Computed values

crystal & case & theory & directional harmonic mean hole mass ⟨1/m$_{h}$*⟩⁻¹ [m_e] & elastic strain energy [meV/atom] & mean in-plane stress σ$_{∥}$ (positive = tensile) [GPa] & measured \\
\hline
sphalerite zinc telluride & -2.4% biaxial strain in the (001) plane & LAK & 0.237 & 9.810 & -1.732 & unstrained ZnTe (zinc blende, F-43m): hole mass = 0.6 m_e (single value) \\